Relaxed structures from a DFT study of these cases:
- interstitial Cl in Nb3Al (Pm-3n)
- Cl on Al's site in Nb3Al (Pm-3n)
- off-center Cl on Nb's site in Nb3Al (Pm-3n)
- Cl at a vacancy of Nb near Nb on Al's site in Nb3Al (Pm-3n)

They can include metastable forms and reference structures, such as a clean host or a free molecule. Learned potentials proposed many of the starting structures, and made any amorphous part.

A periodic cell (Al53ClNb162), relaxed in r2SCAN:
216
Lattice="15.5589 0 0 0 15.5589 0 0 0 15.5589" pbc="T T T"
Al 5.189 -0.001 0.044
Al 10.339 0.002 0.016
Nb 7.754 1.294 0.03
Nb 12.92 1.287 0.012
Al 5.192 5.181 0.001
Al 10.377 5.187 0
Nb 2.59 6.495 0.01
Nb 7.764 6.491 0.026
Nb 12.94 6.5 0.005
Nb 7.76 11.676 0.035
Nb 12.979 11.657 0.013
Nb 12.925 14.265 0.007
Nb 5.157 2.59 1.304
Nb 10.359 2.619 1.302
Nb -0.001 2.743 1.259
Nb 5.17 7.806 1.293
Nb 10.345 7.807 1.3
Nb 15.545 7.795 1.307
Nb 15.523 12.833 1.293
Nb 5.155 12.98 1.323
Nb 10.333 12.98 1.301
Cl 1.17 0.64 2.073
Nb 1.293 5.214 2.548
Nb 9.065 0.01 2.617
Al 7.785 2.587 2.598
Al 12.991 2.563 2.578
Al 2.708 2.802 2.634
Nb 6.491 5.155 2.562
Nb 9.081 5.204 2.623
Nb 11.681 5.168 2.562
Nb 14.278 5.179 2.615
Nb 3.934 5.291 2.635
Al 2.604 7.788 2.593
Al 7.785 7.782 2.593
Al 12.975 7.772 2.586
Nb 1.304 10.313 2.559
Nb 11.66 10.336 2.563
Nb 3.91 10.356 2.619
Nb 6.475 10.365 2.56
Nb 9.078 10.402 2.616
Nb 14.267 10.403 2.611
Al 2.594 12.893 2.596
Al 7.767 12.975 2.604
Al 12.948 12.968 2.59
Nb 11.69 15.545 2.573
Nb 6.438 15.556 2.616
Nb 3.814 15.541 2.661
Nb 14.318 15.51 2.66
Nb 5.209 2.526 3.901
Nb 0.013 2.604 3.92
Nb 10.402 2.569 3.885
Nb 0.036 7.765 3.886
Nb 5.232 7.76 3.899
Nb 10.413 7.754 3.884
Nb 10.377 12.947 3.888
Nb 15.554 12.933 3.888
Nb 5.18 12.99 3.882
Nb 13.037 3.876 5.138
Nb 12.992 14.284 5.133
Al 10.374 0.001 5.182
Nb 7.762 1.295 5.214
Nb 12.967 1.276 5.186
Nb 2.616 3.888 5.213
Nb 7.818 3.887 5.163
Al 0.016 5.189 5.185
Al 5.201 5.172 5.195
Al 10.394 5.183 5.18
Nb 2.594 6.481 5.21
Nb 7.771 6.48 5.214
Nb 12.954 6.49 5.208
Nb 2.62 9.078 5.172
Nb 7.808 9.078 5.164
Nb 12.986 9.065 5.156
Al 0.007 10.364 5.175
Al 5.193 10.38 5.183
Al 10.381 10.375 5.179
Nb 2.596 11.68 5.211
Nb 7.765 11.673 5.213
Nb 12.968 11.663 5.189
Nb 2.608 14.273 5.225
Nb 7.797 14.267 5.172
Al 5.192 15.545 5.201
Al 15.543 0.002 5.297
Nb 2.625 1.285 5.306
Nb 5.15 2.604 6.495
Nb 10.348 2.618 6.474
Nb 15.544 2.626 6.483
Nb 5.158 7.8 6.49
Nb 10.346 7.804 6.477
Nb 15.54 7.794 6.485
Nb 5.148 12.978 6.488
Nb 10.336 12.985 6.474
Nb 15.523 12.959 6.464
Nb 1.298 10.347 7.742
Nb 3.885 0.015 7.782
Nb 9.065 0.022 7.786
Nb 14.236 0.016 7.823
Al 2.592 2.592 7.822
Al 7.78 2.59 7.784
Al 12.962 2.597 7.764
Nb 1.302 5.16 7.761
Nb 3.893 5.206 7.81
Nb 6.489 5.158 7.761
Nb 9.08 5.208 7.792
Nb 11.674 5.165 7.757
Nb 14.259 5.213 7.797
Al 2.598 7.779 7.779
Al 7.788 7.775 7.777
Al 12.971 7.78 7.773
Nb 6.483 10.332 7.753
Nb 11.667 10.334 7.752
Nb 3.888 10.408 7.792
Nb 9.072 10.409 7.788
Nb 14.257 10.404 7.782
Al 2.58 12.964 7.792
Al 7.766 12.964 7.784
Al 12.951 12.961 7.761
Nb 1.286 15.539 7.833
Nb 6.491 15.534 7.802
Nb 11.668 15.536 7.766
Nb 0.001 2.582 9.085
Nb 5.216 2.567 9.098
Nb 10.397 2.565 9.074
Nb 0.034 7.767 9.066
Nb 5.227 7.753 9.068
Nb 10.411 7.754 9.072
Nb 10.382 12.945 9.072
Nb 5.194 12.955 9.091
Nb 15.552 12.963 9.073
Nb 7.803 3.888 10.347
Nb 12.983 3.897 10.337
Nb 2.613 9.079 10.347
Nb 7.802 9.073 10.341
Nb 12.985 9.084 10.337
Nb 2.595 14.274 10.346
Nb 12.977 14.258 10.333
Al 10.363 -0.001 10.379
Al 15.542 0.001 10.365
Nb 2.549 1.289 10.405
Nb 7.743 1.297 10.408
Nb 12.923 1.297 10.382
Nb 2.615 3.898 10.372
Al 5.185 5.186 10.376
Al 10.366 5.187 10.367
Al 15.552 5.188 10.369
Nb 2.562 6.479 10.391
Nb 7.75 6.485 10.399
Nb 12.928 6.481 10.385
Al 5.178 10.369 10.362
Al 10.362 10.374 10.364
Al 15.551 10.376 10.357
Nb 2.559 11.664 10.388
Nb 7.74 11.669 10.401
Nb 12.926 11.662 10.38
Nb 7.796 14.262 10.353
Al 5.167 15.557 10.394
Nb 5.163 2.616 11.672
Nb 10.335 2.625 11.666
Nb 15.537 2.599 11.67
Nb 5.162 7.802 11.668
Nb 10.337 7.807 11.661
Nb 15.533 7.797 11.66
Nb 5.16 12.969 11.658
Nb 10.327 12.978 11.664
Nb 15.519 12.979 11.653
Nb 14.232 0.02 12.9
Nb 1.293 5.178 12.931
Nb 6.486 5.17 12.936
Nb 11.659 5.173 12.931
Nb 1.287 10.332 12.923
Nb 6.477 10.336 12.923
Nb 11.656 10.344 12.927
Al 2.571 12.963 12.944
Nb 1.272 15.549 12.931
Nb 3.88 0.026 13.037
Nb 9.062 0.018 12.986
Al 2.589 2.602 12.979
Al 7.772 2.595 12.973
Al 12.946 2.605 12.956
Nb 3.895 5.213 12.993
Nb 9.076 5.212 12.996
Nb 14.254 5.219 12.984
Al 2.6 7.782 12.959
Al 7.785 7.781 12.964
Al 12.965 7.786 12.952
Nb 3.89 10.403 12.978
Nb 9.068 10.411 12.99
Nb 14.261 10.403 12.977
Al 7.754 12.966 12.974
Al 12.936 12.964 12.958
Nb 6.474 15.54 12.961
Nb 11.649 15.546 12.996
Nb 0.032 7.771 14.237
Nb 5.199 2.562 14.281
Nb 10.382 2.563 14.28
Nb 15.54 2.619 14.26
Nb 5.224 7.76 14.25
Nb 10.408 7.761 14.256
Nb 15.534 12.926 14.266
Nb 5.155 12.98 14.276
Nb 10.368 12.964 14.273
Nb 2.632 1.299 15.543
Nb 2.592 3.909 15.548
Nb 7.801 3.887 15.543
Nb 13.007 3.894 15.538
Al 0.001 5.24 15.536
Nb 2.619 9.07 15.539
Nb 7.801 9.075 15.53
Nb 12.967 9.067 15.533
Al 0.001 10.326 15.54
Al 5.189 10.382 15.546
Nb 2.671 14.214 15.48
Nb 7.781 14.258 15.548
Nb 15.526 15.51 15.503
Al 10.373 10.38 15.553
Nb 2.566 11.659 15.555
